First-principles data

Within GGA-PBE, MoSi₄Ti₂W (space group Pmm2) is found to have a calculated band gap of 0.00 eV.